DFT results

Ti occupying a Sc site at the coincidence-site-lattice Σ3 (112)[1-10] symmetric tilt boundary in L1_2 Al<sub>3</sub>Sc, replacing Sc at the most compressed boundary site, coverage of one solute atom per 1.64 nm² | r2SCAN meta-GGA (remark: not checked against measurements) | solute segregation energy, referenced to a substitutional site in bulk Al<sub>3</sub>Sc (negative values favour segregation) -0.45 eV